Task: estimate the DFT-LDA result for Ca₄MgS₅ (Immm, no. 71).
Answer: harmonic mean of the directional hole effective masses 0.466 m_e